{"formula": "bare ruthenium(0001)", "case": "(2,4-dimethylpentadienyl)(ethylcyclopentadienyl)ruthenium adsorbed on a full inhibitor layer of acetic acid (bound by AcOH → C2H3O2* + ½ H2; 7.6 per nm²), less one molecule per cell,, 1.57 nm² cell", "xc": "r²SCAN+rVV10", "remark": "not checked against measurements", "ΔE_ads for the molecularly adsorbed state (negative = stable) [eV]": -0.58}
{"formula": "bare Mo(110) versus amorphous Si3N4 with surface densities of 4.3 nm⁻² NH2 and 4.3 nm⁻² NH", "case": "initial uptake of bis(tert-butylimido)bis(dimethylamido)molybdenum after the inhibitor 3-hexyne (100 Pa; a full layer wherever it stays), precursor at 10 Pa", "xc": "transition-state theory on optB88-vdW//r²SCAN+rVV10 (no better than guessing on published processes)", "remark": "r2SCAN+rVV10 missed its lab check on sticking probabilities; first steps on ideal surfaces, not a film's selectivity; one patch of a glass that a learned potential made; the slab has a lower form; this approach missed its lab check on selectivity; uptake on Mo(110) is rough", "log10 uptake rate on Mo(110) minus log10 uptake rate on Si3N4 at 150 °C": -42.0, "log10 uptake rate on Mo(110) minus log10 uptake rate on Si3N4 at 250 °C": -34.4, "log10 uptake rate on Mo(110) minus log10 uptake rate on Si3N4 at 350 °C": -29.2}
{"formula": "gas-phase dissociative electron attachment e⁻ + Zr(MeCp)Me → Zr(MeCp) + CH3⁻", "xc": "r²SCAN-D4//ωB97X-D3(BJ)", "remark": "not checked against measurements; a ground state's spin is unsure", "thermochemical threshold E_th(0 K) [eV]": 2.99}
{"formula": "phosphosilicate glass with one P to eight Si (modelled as Si32P4O74)", "case": "reaction P-O + NH3 → P-NH2 + H-O of one molecule with one P-O bond, at one 1.59 Å bond picked for a low transition state, with the attacked P bonded to 4 O, and the leaving O to 2 P at an angle of 132° to the bond", "xc": "r²SCAN+rVV10", "remark": "not checked against measurements; the glass is a bond-switching model", "encounter complex energy relative to the infinitely separated molecule and glass [eV]": -0.39}
{"formula": "polar orthorhombic (Pca21) HfO2 with Tm on 12.5% of the cation sites and compensating vacancies on 3.12% of the O sites", "case": "stress-free, one quasi-random Hf28Tm4O62 cell", "xc": "r²SCAN+rVV10", "remark": "not checked against measurements", "lattice constant a [Å]": 5.237, "b-axis lattice parameter [Å]": 5.051, "unit-cell parameter c [Å]": 5.101}
{"formula": "bare Mo(110) versus AlN(0001), with NH2 on three in four of the top Al atoms and NH3 on the rest", "case": "initial uptake of MoO2Cl2 after the inhibitor pyridine (100 Pa; a full layer wherever it stays), precursor at 10 Pa", "xc": "transition-state theory on optB88-vdW//r²SCAN+rVV10 (no better than guessing on published processes)", "remark": "r2SCAN+rVV10 missed its lab check on sticking probabilities; first steps on ideal surfaces, not a film's selectivity; the limits are for a further step that takes 1 s or no time; this approach missed its lab check on selectivity; uptake on AlN is rough; uptake on Mo(110) is rough", "lower bound on the base-10 logarithm of the uptake rate on Mo(110) relative to AlN at 250 °C": -0.1, "lower bound on the base-10 logarithm of the uptake rate on Mo(110) relative to AlN at 400 °C": 0.1, "lower bound on the base-10 logarithm of the uptake rate on Mo(110) relative to AlN at 550 °C": 0.3, "upper limit of log10(R_Mo(110)/R_AlN) for uptake at 250 °C": 2.8, "upper limit of log10(R_Mo(110)/R_AlN) for uptake at 400 °C": 2.4, "upper limit of log10(R_Mo(110)/R_AlN) for uptake at 550 °C": 2.2}
{"formula": "polar o-Hf0.5Zr0.5O2 with 9.38% of the cations replaced by Ce", "case": "stress-free, one quasi-random Zr15Hf14Ce3O64 cell, uniform polarization reversal through the tetragonal structure", "xc": "r²SCAN+rVV10", "mean anion displacement between the two polarization states, relative to the cations [Å]": 0.548, "path-averaged effective charge of an anion [e]": -1.95}
{"formula": "β-Si3N4(0001) bearing 6.0 NH2 groups and 6.0 NH groups per nm²", "case": "reaction N-Hf(NEtMe)3* + NH3 → N-Hf(NH2)(NEtMe)2* + HNEtMe (co-reactant's ligand exchange; following N-H* + Hf(NEtMe)4 → N-Hf(NEtMe)3* + HNEtMe; the grafted Hf is bonded to one NH and one NH2 of the surface), 1.50 nm² cell", "xc": "transition-state theory on HSE06-D3(BJ)//r²SCAN+rVV10", "remark": "r2SCAN+rVV10 missed its lab check on barriers", "log10 r (r in s⁻¹ per free site), from the gas phase at 1 Torr and 100 °C": -1.1, "log10 r (r in s⁻¹ per free site), from the gas phase at 1 Torr and 200 °C": -0.3, "log10 r (r in s⁻¹ per free site), from the gas phase at 1 Torr and 300 °C": 0.2, "log10 r (r in s⁻¹ per free site), from the gas phase at 1 Torr and 400 °C": 0.5, "log10 of the surface reaction rate constant in s⁻¹, starting from the adsorbed state, at 100 °C": 1.2, "log10 of the surface reaction rate constant in s⁻¹, starting from the adsorbed state, at 200 °C": 3.7}